compound  space group  functional  lowest Γ-point phonon frequency excluding acoustic modes (imaginary reported as negative) [cm-1]
monoclinic Mg2Hf2AsP3  Pm, monoclinic  r2SCAN  64.58